Simulation summary

Crystal & Symmetry & System & Theory & γ$_{surf}$ [J/m2] \\
\hline
Cs$_{3}$C$_{14}$ (cesium carbide) & No. 12 & (001) face & r²SCAN & 0.0 \\